Simulation summary

Q: What does DFT (r2SCAN) give for the (100) surface of RbMgBi in P4/nmm (9.9 Å film)?
A: The γ_surf is 0.39 J/m^2.

Q: What does DFT (r2SCAN) give for Ni substituting for Co in ZrIrCo4 in F-43m (1 in 16)?
A: The average DOS within approximately ±0.4 eV of the Fermi level is 1.006 states/eV per atom, the spin polarization near E_F is -56.33 %, the net spin magnetization integrated over the cell is 27.1 μB and the maximum spin magnetic moment on a single atom is 1.797 μB.

Q: What does DFT (r2SCAN) give for titanium incorporated on the zirconium sublattice in tetragonal Ag1 Rh2 Zr2 in P4/mbm, #127 (substituted fraction x = 1/12)?
A: The substitution energy E_sub is 0.33 eV.

Task: estimate the DFT (r2SCAN) result for tetragonal Al2 In1 Rh8 Sc4 Tl1 in I4/mmm, #139.
Answer: average DOS within approximately ±0.4 eV of the Fermi level 0.271 states/eV per atom and ΔE_mix vs. P4/mmm Sc₂Rh₄InAl and P4/mmm Sc₂Rh₄TlAl 0.138 meV per atom